First-principles data

Q: What does DFT (r2SCAN) give for the CuInTi(001) surface [Cmcm] (CuInTi-terminated, with CuInTi beneath)?
A: The outer atoms move out from slab middle (Ti) is -0.11 Å, the outer atoms move out from slab middle (Cu) is -0.11 Å and the outer atoms move out from slab middle (In) is 0.16 Å.

Q: What does DFT (r2SCAN) give for the (001) surface of CaNi2O3(O2) [Pmmn] (ending in 2 O over Ca and O)?
A: The outer atoms move out from slab middle (O) is 0.05 Å.

Task: estimate the DFT (r2SCAN) result for the (01-15) surface of Ba2CaSi2O6 [R-3m] (ending in BaO over SiO2).
Answer: outer atoms move out from slab middle (Ba) -0.55 Å and outer atoms move out from slab middle (O) -0.29 Å

Task: estimate the r2SCAN+rVV10 result for the Ag$_2$BaSe$_4$Si(100) surface [I$\bar{4}$2m] (terminated by 2 Se, with BaAg$_2$Si beneath).
Answer: outer atoms move out from slab middle (Se) 0.12 Å

Q: What does DFT (r2SCAN) give for the (11-20) surface of Y6WO12 [R-3] (ending in Y over O)?
A: The outer atoms move out from slab middle (Y) is -0.23 Å.

Task: estimate the DFT (r2SCAN) result for the N$_3$ScY$_2$(103) surface [Immm] (N3ScY2-terminated, with N3ScY2 beneath).
Answer: outer atoms move out from slab middle (N) -0.10 Å, outer atoms move out from slab middle (Y) 0.01 Å and outer atoms move out from slab middle (Sc) -0.19 Å

Task: estimate the DFT (r2SCAN) result for the SiY(0110) surface [P2$_1$/m] (Si-terminated, with Y beneath).
Answer: outer atoms move out from slab middle (Si) 0.00 Å

Q: What does r2SCAN+U give for the B$_6$Co$_4$O$_{13}$(100) surface [I$\bar{4}$3m] (terminated by a half layer of B, with 2 Co beneath)?
A: The outer atoms move out from slab middle (B) is 0.20 Å.

Task: estimate the DFT (r2SCAN) result for the cubic Laves phase Ir$_2$Zr(110) surface (terminated by a half layer of Ir, with ZrIr beneath).
Answer: outer atoms move out from slab middle (Ir) -0.27 Å

Q: What does r2SCAN+U give for the 9R-BaMnO$_3$(10$\bar{1}$1) surface (terminated by a half layer of BaO, with Ba beneath)?
A: The outer atoms move out from slab middle (O) is -0.21 Å and the outer atoms move out from slab middle (Ba) is -0.25 Å.

Task: estimate the r2SCAN+U result for the BCrO$_4$Pb(100) surface [Pnma] (terminated by O (out of 3 O), with B, 2 O (out of 3 O) and O beneath).
Answer: outer atoms move out from slab middle (O) -0.75 Å

Q: What does r2SCAN+rVV10 give for the beta-Cl$_4$Re(010) surface (Cl-terminated, with Cl beneath)?
A: The outer atoms move out from slab middle (Cl) is 0.02 Å.

Q: What does DFT (r2SCAN) give for the Ga$_3$Pd$_2$Y(0001) surface [P6/mmm] (terminated by a half layer of Ga, with YPd$_2$ beneath)?
A: The outer atoms move out from slab middle (Ga) is -0.21 Å.

Q: What does r2SCAN+rVV10 give for the Bi$_4$GeS$_7$(010) surface [Cm] (Bi$_4$GeS$_7$-terminated, with Bi$_4$GeS$_7$ beneath)?
A: The outer atoms move out from slab middle (Bi) is -0.12 Å and the outer atoms move out from slab middle (Ge) is -0.20 Å.

Task: estimate the r2SCAN+rVV10 result for the Ca$_5$Ga$_2$Sb$_6$(010) surface [Pbam] (terminated by a half layer of Ca, with Ca and Sb beneath).
Answer: outer atoms move out from slab middle (Ca) -0.29 Å

Task: estimate the DFT (r2SCAN) result for the Ge$_2$IrY$_2$(010) surface [C2/m] (Ge2IrY2-terminated, with Ge2IrY2 beneath).
Answer: outer atoms move out from slab middle (Ir) -0.13 Å